Computed values

At the SevenNet-0 (machine-learned potential) level, BiCuNa2 (space group Cmcm, No. 63) shows a lowest Γ-point phonon frequency excluding acoustic modes (imaginary reported as negative) of 39.07 cm-1.
At the DFT-PBEsol level, RuIr (space group Pmmn, No. 59) shows a bulk resistivity at room temperature of 7 uOhm cm.
At the hybrid DFT (HSE06) level, LaLiTe2 (space group P3m1, No. 156) (on the lattice of LiYTe2) shows a computed lowest direct bandgap of 2.261 eV.
At the DFT (r2SCAN) level, HfZrTa2Ge2 (space group I4mm) (+1% uniaxial strain along [110]) shows a lowest Γ-point phonon frequency excluding acoustic modes (imaginary reported as negative) of 98.61 cm-1.
According to DFT (LDA), ordered Sn0.25Si0.25Ge0.5 (space group Pmm2, No. 25) (at 3 GPa) has an average volume per atom of 23 Å³ per atom.
According to sX-LDA, InIr3 (space group Pm-3m, No. 221) (on the lattice of Pt3In) (remark: doubtful) has an average vF of 5.214 10⁵ m/s.
According to DFT (LDA), TaPb2ScO6 (space group Amm2, No. 38) has a heat of formation of -2.7 eV atom⁻¹.
According to MACE-MPA-0 (machine-learned potential), KNaTe (space group P-62m, No. 189) has a lowest Γ-point phonon frequency excluding acoustic modes (imaginary reported as negative) of -63.61 cm-1.
According to DFT (r2SCAN), Si7C (space group Amm2, No. 38) (remark: without LO-TO splitting) has a highest Γ-point phonon frequency of 628 cm-1.
At the DFT (r2SCAN) level, CsLiTe (space group P-6m2) shows an average volume per atom of 38 Å³ per atom.
According to DFT (LDA), LiAlSe2 (space group I4/mcm) has a heat of formation of -1.0 eV atom⁻¹.
At the rVV10 level, SnIrSe4 (space group C2/m, No. 12) (+1.6% biaxial strain in the (100) plane) shows a lowest Γ-point phonon frequency excluding acoustic modes (imaginary reported as negative) of 58.57 cm-1.
According to DD-r²SCANH+SOC, TeOBr2 (space group Pca2_1, No. 29) has a computed lowest direct bandgap of 3.139 eV.
At the r²SCAN+rVV10 level, ordered FrRb1.5K0.5H3 (space group Cm, No. 8) shows a heat of formation of -0.3 eV atom⁻¹.
At the PET-OMAD-S (machine-learned potential) level, AlGa2ZnCa (space group I-4m2, No. 119) (+3% biaxial strain in the (001) plane, other dimensions held) shows a lowest Γ-point phonon frequency excluding acoustic modes (imaginary reported as negative) of 61.20 cm-1.
According to DFT-PBEsol, CsAgPbF6 (space group P312) has a GH of 5.71 GPa, an isotropic Young's modulus in the Voigt–Reuss–Hill (VRH) scheme of 15.65 GPa, a C11 of 34.46 GPa, a C12 of 25.95 GPa and a C13 of 14.14 GPa.
Experimentally, unstrained AlTi2N (MAX phase, P63/mmc) has a band gap of 0 eV (a metal, no gap). According to MS-B86bl, AlTi2N (space group P6_3/mmc, No. 194) (+1% biaxial strain in the (0001) plane) has a computed band gap of 0.0 eV.
At the rVV10 level, Ga2Se2S (space group Cm, No. 8) shows a computed band gap of 0.5 eV.
According to DFT (r2SCAN), ordered CdS0.25Te0.75 (space group P3m1, No. 156) has an average volume per atom of 33 Å³ per atom.
According to hybrid DFT (HSE06), ordered Cs0.5Rb1.5NiO2 (space group Amm2, No. 38) has an average volume per atom of 24 Å³ per atom.
According to DFT-PBEsol, Bi2Ba3O5Se (space group P4/mmm, No. 123) has a heat of formation of -1.9 eV atom⁻¹.
According to DFT (r2SCAN), HfSiC2 (space group Pmn21) has a D(E) averaged from about 0.2 eV below to about 0.2 eV above EF of 0.141 states/eV per atom.
At the TM level, rock-salt ScP (space group Fm-3m) shows a D(E) averaged from about 0.2 eV below to about 0.2 eV above EF of 0.123 states/eV per atom.
According to PET-OMAD-S (machine-learned potential), ScYSrTe4 (space group P2/m, No. 10) (+0.8% biaxial strain in the (001) plane) has a lowest Γ-point phonon frequency excluding acoustic modes (imaginary reported as negative) of 46.18 cm-1.
At the HISS level, IrRh2 (space group P-3m1) shows a D(E) averaged from about 0.2 eV below to about 0.2 eV above EF of 0.756 states/eV per atom and an average vF of 7.295 10⁵ m/s.
According to DFT (r2SCAN), In4GaAsBi4 (space group Imm2, No. 44) (on the lattice of In4GaAsSb4) has a D(E) averaged from about 0.2 eV below to about 0.2 eV above EF of 0.035 states/eV per atom.
At the DFT-PBEsol level, Ti2Ni (space group I4/mmm) shows a D(E) averaged from about 0.2 eV below to about 0.2 eV above EF of 0.754 states/eV per atom, an average vF of 3.437 10⁵ m/s, a free-carrier plasma energy averaged over all directions of 4.447 eV, a bare in-plane plasma frequency ωp,ab of 4.648 eV, a free-carrier plasma energy in the c direction of 4.016 eV and an orientationally averaged ρλ figure of merit of 10.11 10⁻¹⁶ Ω m².
According to DFT-PBEsol, Ru2ZnB2 (space group P4/mbm, No. 127) (on the lattice of MgRu2B2) has a D(E) averaged from about 0.2 eV below to about 0.2 eV above EF of 0.391 states/eV per atom.
According to DFT (r2SCAN), ZnCs2SiTe4 (space group I-42m, No. 121) has a lowest Γ-point phonon frequency excluding acoustic modes (imaginary reported as negative) of 35.63 cm-1.
At the hybrid DFT (HSE06) level, Pd2Ca2Si (space group Immm, No. 71) (remark: doubtful) shows a D(E) averaged from about 0.2 eV below to about 0.2 eV above EF of 0.326 states/eV per atom.
According to DFT-PBEsol, Mg2Hg3OTe4 (space group R3m) (remark: without LO-TO splitting) has a highest Γ-point phonon frequency of 396 cm-1.
According to LAK, PtRu2Nb (space group P4/mmm, No. 123) (+3.38% shear strain between [100] and [001]) has a D(E) averaged from about 0.2 eV below to about 0.2 eV above EF of 0.716 states/eV per atom, an average vF of 4.775 10⁵ m/s, an E_strained − E_unstrained of 10.69 meV per atom and a τ_shear of 6.639 GPa.